S vacancy near the interface of an amorphous SiO2 layer on a MoS2 monolayer, 1.5 Å into the monolayer MoS2 from interface 1, at a site bonded to 3 Mo | HSE06+D3(BJ) (remark: one site in one model; this method missed its lab check) | one third of the trace of the 95Mo hyperfine tensor A, atom with the most spin, charge state +1: -25.7 MHz